Within evGW0@r²SCAN, ordered W₀.₇₅Mo₀.₂₅S₁.₅Se₀.₅ in P6̄m2, hexagonal is found to have a calculated maximum gap around the Fermi energy of 0.768 eV and a calculated energy gap between occupied and unoccupied states of 0.768 eV.

A C dopant on a N site (site 1 of 4) in ordered In₀.₂₅Al₀.₇₅N in P2₁, monoclinic (1 in 16) was studied in GW (G0W0 from r²SCAN), where its calculated maximum gap around the Fermi energy equals 1.979 eV and its calculated energy gap between occupied and unoccupied states equals 1.659 eV.

Within r2SCAN, a S dopant on an As site (site 6 of 8) in ordered In₀.₃₇₅Ga₀.₁₂₅Al₀.₅As in Pm, monoclinic (1 in 16) is found to have a calculated maximum gap around the Fermi energy of 1.091 eV and a calculated energy gap between occupied and unoccupied states of 0.000 eV.

MgCd4Zn3O8 in P3m1 was studied in Hartree-Fock, where its calculated maximum gap around the Fermi energy equals 8.401 eV and its calculated energy gap between occupied and unoccupied states equals 8.401 eV.